Computed values

Formula & Space group & Theory & G0W0 electron inelastic mean free path at 5 eV [nm] & G0W0 hole lifetime at 2 eV [fs] & G0W0 hole inelastic mean free path at 2 eV [nm] \\
\hline
GeTe2 & P63/mmc & G0W0 from r2SCAN & 1.0 & 2.1 & 1.0 \\
Ag$_2$Cl$_3$ & R$\bar{3}$c, No. 167 & G0W0 from r2SCAN & 0.92 & 1.1 & 0.1 \\
AgTe3 & Im-3m & G0W0 from r2SCAN & 3.9 & 4.1 & 4.0 \\